DFT results

At the BEEF-vdW on rev-vdW-DF2 geometries level, an ordered monolayer of the amine C12H27N (R-NH2 → RNH2*, R = dodecyl) on unmodified tungsten (110) (4.72 molecules/nm², 1 per cell) (remark: not checked against measurements) shows a per-molecule reaction energy ΔEr (from the uncoated surface and gaseous reactant, ΔEr < 0 favorable) of -1.62 eV and a WF of the uncoated surface of 5.07 eV.

At the rev-vdW-DF2 level, an ordered monolayer of the carboxylic acid C11H5F17O2 (R-COOH → RCOO* + H*, R = 1H,1H,2H,2H-perfluorodecyl, H* on a surface anion) on bare monoclinic HfO2(001) (2.53 molecules per nm², 2 per cell) (remark: not checked against measurements; includes a rearrangement of the surface) shows a per-molecule reaction energy ΔEr (from the uncoated surface and gaseous reactant, ΔEr < 0 favorable) of -3.31 eV and a SAM formation energy per area vs the unfunctionalized surface and gas-phase precursor (favorable when negative) of -8.4 eV/nm².

According to optB88-vdW on rev-vdW-DF2 geometries, an ordered monolayer of the phosphonic acid C12H24F3O3P (R-PO(OH)2 → RPO3H* + ½ H2, R = 12,12,12-trifluorododecyl) on unmodified copper (111) (4.55 molecules/nm², 1 per cell) (remark: not checked against measurements) has a per-molecule reaction energy ΔEr (from the uncoated surface and gaseous reactant, ΔEr < 0 favorable) of -2.87 eV.

According to rev-vdW-DF2, an ordered monolayer of the alcohol C12H26O (R-OH → RO* + H*, R = dodecyl, H* on a surface anion) on clean (001) surface of monoclinic WO₃ (3.69 molecules/nm², 2 per cell) (remark: not checked against measurements; protons moved, so the layer isn't quite the equation's product) has a per-molecule reaction energy ΔEr (from the uncoated surface and gaseous reactant, ΔEr < 0 favorable) of -2.17 eV and a SAM formation energy per area vs the unfunctionalized surface and gas-phase precursor (favorable when negative) of -8.0 eV/nm².

At the r2SCAN+rVV10 on rev-vdW-DF2 geometries level, an ordered monolayer of the thiol C11H24S (R-SH → RS* + ½ H2, R = undecyl) on unmodified ruthenium (0001) (3.97 molecules/nm², 1 per cell) (remark: not checked against measurements) shows a per-molecule reaction energy ΔEr (from the uncoated surface and gaseous reactant, ΔEr < 0 favorable) of -3.22 eV and a WF of the uncoated surface of 5.17 eV.

At the rev-vdW-DF2 level, an ordered monolayer of the carboxylic acid C19H38O2 (R-COOH → RCOO* + ½ H2, R = octadecyl) on unmodified molybdenum (110) (3.58 molecules/nm², 1 per cell) (remark: not checked against measurements; a carboxylate has bent over, and binds through its carbon too) shows a per-molecule reaction energy ΔEr (from the uncoated surface and gaseous reactant, ΔEr < 0 favorable) of -3.93 eV and a SAM formation energy per area vs the unfunctionalized surface and gas-phase precursor (favorable when negative) of -14.0 eV/nm².

At the r2SCAN+rVV10 on rev-vdW-DF2 geometries level, an ordered monolayer of the carboxylic acid C13H10O2 (R-COOH → RCOO* + H*, R = biphenyl-4-yl, H* on a surface anion) on clean anatase TiO₂(101) surface (5.17 molecules/nm², 2 per cell) (remark: not checked against measurements; protons moved, so the layer isn't quite the equation's product) shows a per-molecule reaction energy ΔEr (from the uncoated surface and gaseous reactant, ΔEr < 0 favorable) of -1.65 eV.

According to optB88-vdW on rev-vdW-DF2 geometries, an ordered monolayer of the carboxylic acid C19H38O2 (R-COOH → RCOO* + H*, R = octadecyl, H* on a surface anion) on bare α-Al₂O₃(0001) slab (2.56 molecules/nm², 1 per cell) (remark: not checked against measurements; a surface atom has sunk, which raises the work function, and another form may be as low) has a per-molecule reaction energy ΔEr (from the uncoated surface and gaseous reactant, ΔEr < 0 favorable) of -4.06 eV.

At the BEEF-vdW on rev-vdW-DF2 geometries level, an ordered monolayer of the thiol C2H6S (R-SH → RS* + H*, R = ethyl, H* on a surface anion) on uncoated Cu₂O(111) substrate (3.23 molecules/nm², 1 per cell) (remark: not checked against measurements; a non-stoichiometric surface may be more stable; includes a rearrangement of the surface) shows a per-molecule reaction energy ΔEr (from the uncoated surface and gaseous reactant, ΔEr < 0 favorable) of -1.54 eV.

At the rev-vdW-DF2 level, an ordered monolayer of the thiol C11H24S (R-SH → RS* + ½ H2, R = undecyl) on unmodified gold (111) (5.49 molecules/nm², 2 per cell) (remark: not checked against measurements; without the metal adatoms that real thiolates bind; without the herringbone reconstruction) shows a per-molecule reaction energy ΔEr (from the uncoated surface and gaseous reactant, ΔEr < 0 favorable) of -1.27 eV and a SAM formation energy per area vs the unfunctionalized surface and gas-phase precursor (favorable when negative) of -7.0 eV/nm².